{"compound": "RbH3P2O6", "space_group": "P-1", "method": "r2SCAN+SOC", "r2SCAN gap with the coupling [eV]": 6.42}
{"compound": "Li2TlIO6", "space_group": "R3", "method": "r2SCAN+SOC", "r2SCAN gap with the coupling [eV]": 1.48}
{"compound": "SrCaBr4", "space_group": "P2/m", "method": "r2SCAN+SOC", "r2SCAN gap with the coupling [eV]": 4.88}
{"compound": "LaPtSb", "space_group": "F-43m", "method": "r2SCAN+SOC", "r2SCAN gap with the coupling [eV]": 0.21}
{"compound": "Na2MgSiSe4", "space_group": "I-4", "method": "r2SCAN+SOC", "r2SCAN gap with the coupling [eV]": 3.16}
{"compound": "Cs2Cu2ZrTe4", "space_group": "C222", "method": "r2SCAN+SOC", "r2SCAN gap with the coupling [eV]": 1.46}
{"compound": "CsLiThF6", "space_group": "P312", "method": "r2SCAN+SOC", "r2SCAN gap with the coupling [eV]": 6.75}
{"compound": "RbAg(HF2)2", "space_group": "I222", "method": "r2SCAN+SOC", "r2SCAN gap with the coupling [eV]": 3.11}
{"compound": "C2H3KN10O3", "space_group": "P2_1/c", "method": "r2SCAN+SOC", "r2SCAN gap with the coupling [eV]": 3.43}
{"compound": "BaPdSc2Se4", "space_group": "Cmcm", "method": "r2SCAN+SOC", "r2SCAN gap with the coupling [eV]": 0.54}
{"compound": "BaSrAuN", "space_group": "Cmcm", "method": "r2SCAN+SOC", "r2SCAN gap with the coupling [eV]": 0.17}
{"compound": "palladium dioxide (PdO2)", "space_group": "P-3m1", "method": "r2SCAN+SOC", "r2SCAN gap with the coupling [eV]": 1.17}